Computed values

r2SCAN+rVV10 predicts that NH4Br3 (space group Cm, No. 8) has a formation energy of -0.44 eV/atom.

r2SCAN+U predicts that CaYCrO4 (space group Pc, No. 7) has a largest atomic moment of 2.35 μB, a magnetisation of 0.00 T and a lead of parallel spins over the best other order of -37 meV per magnetic atom.

DFT (PBE) gives Sc3Al(BO3)4 (space group R32, No. 155) a volume of 10.0 Å³/atom.

DFT (r2SCAN) predicts that LiMnCrCl6 (space group R3, No. 146) has a density of 2.85 g/cm³ and a cohesive energy of 3.41 eV/atom.

DFT (r2SCAN) predicts that ScMn3FeIr5 (space group I41md, No. 109) has a magnetic moment of 0.00 μB/atom.

PBEsol+DMFT at 600 K with U = 7.5 eV, paramagnetic gives thallium cobalt trichloride (space group P63/mmc, No. 194) (u: 7.5, double counting: following, kelvin: 600) a paramagnet's gap by DMFT of 3.1 eV, a paramagnet's largest lasting local moment along one axis by DMFT of 2.9 μB and a largest instantaneous local moment along one axis by DMFT of 2.88 μB.

DFT (r2SCAN) predicts that lithium bifluoride (space group R-3m, No. 166) has a density of 2.30 g/cm³, an energy above competing phases of -19 meV/atom and a cohesive energy of 3.88 eV/atom. In experiments on it, the density is 2.22 g/cm³.

DFT (r2SCAN) gives Fe3BeSi3 (space group I4mm, No. 107) a magnetic moment of 0.00 μB/atom.

DFT (PBE) gives K2HfSe3 (space group Cmcm, No. 63) a volume of 33.2 Å³/atom.

DFT (r2SCAN) predicts that Hf2NiPt (space group Pmc21) has a formation energy of -0.83 eV/atom.

r2SCAN+rVV10 predicts that Hg3AsF6 (space group P-31m, No. 162) has a magnetic moment of 0.00 μB/atom.

HSEsol predicts that K2CuP (space group Cmcm) has a calculated band gap of 1.84 eV.